{"compound": "Y2MgCo4Zn", "space_group": "Pmm2", "method": "DFT-r2SCAN", "net magnetization [μB per atom]": 0.78}
{"compound": "Tl2SrO2", "space_group": "P-3m1", "method": "DFT-r2SCAN", "ρ_calc [g/cm³]": 8.23, "E_hull (compound itself excluded from the hull) [meV atom⁻¹]": -32, "E_coh per atom [eV/atom]": 3.95}
{"compound": "Li2PtS2", "space_group": "Immm", "system": "compare: mixture", "method": "PBE against the same mixture", "energy above the competing phase assemblage with the Perdew-Burke-Ernzerhof functional [meV atom⁻¹]": 96}
{"compound": "Cs2Cd7Te8", "space_group": "C222", "method": "r²SCAN+rVV10", "heat of formation [eV/atom]": -0.61}
{"compound": "HfZr4Sb4", "space_group": "Cmcm", "method": "r²SCAN+rVV10", "ρ_calc [g/cm³]": 8.69, "E_hull (compound itself excluded from the hull) [meV atom⁻¹]": 32, "E_coh per atom [eV/atom]": 5.39, "density of states at the Fermi energy [per eV per atom]": 0.72}
{"compound": "IrVO4", "space_group": "I4_1md", "method": "DFT-r2SCAN", "heat of formation [eV/atom]": -1.77}
{"compound": "vacancy-ordered double perovskite rubidium hexabromopalladate", "method": "r²SCAN+rVV10", "ρ_calc [g/cm³]": 4.57, "E_hull (compound itself excluded from the hull) [meV atom⁻¹]": -81, "E_coh per atom [eV/atom]": 2.80}
{"compound": "NdYO3", "space_group": "Cmc2_1", "method": "DFT-HSE06", "remark": "4f levels left out", "calculated smallest valence-to-conduction band separation at the same k-point [eV]": 4.46}
{"compound": "CuHgSeI", "space_group": "Pna21", "method": "DFT-HSE06", "calculated smallest valence-to-conduction band separation at the same k-point [eV]": 1.58}
{"compound": "Mg11Bi8", "space_group": "P-3m1", "method": "r²SCAN+rVV10", "cell volume per atom [Å³ per atom]": 28.8}
{"compound": "PbHfO3", "space_group": "R3c", "method": "r²SCAN with spin-orbit coupling", "CBM Rashba splitting parameter calculated with r²SCAN [eV Å]": 0.34, "fraction of the CBM spin texture along a single axis (r2SCAN) [%]": 70, "r²SCAN-calculated overall uniaxial share of spin polarisation at the conduction band edge [%]": 54, "valley splitting at the valence band maximum (r2SCAN) [meV]": 0.000}
{"compound": "KLiTiF6", "space_group": "Cmcm", "method": "r²SCAN+U", "calculated smallest valence-to-conduction band separation at the same k-point [eV]": 5.41}